* cubic MgO (100) slab model (rock salt, Fm-3m, 8 cation layers, no substrate), ε_xx = ε_yy = +2%, clean slab: r²SCAN+rVV10 (remark: not checked against measurements) in-plane σ_bulk parallel to the 3.02 Å cell edge at the same strain (σ > 0 in tension) 6.46 GPa, transverse in-plane stress in an equally strained bulk crystal (⊥ to the cell's 3.02 Å side, tension taken as positive) 6.46 GPa, σ_12 magnitude for bulk material strained to match the film (axis 1 along the 3.02 Å cell edge, axis 2 in-plane) 0.00 GPa, tensile surface stress along the 3.02 Å in-plane lattice vector (compression negative) 3.65 N/m, surface stress in the in-plane direction orthogonal to the 3.02 Å edge of the surface cell (positive values tensile) 3.65 N/m, shear surface stress along the 3.02 Å cell edge (absolute value) 0.00 N/m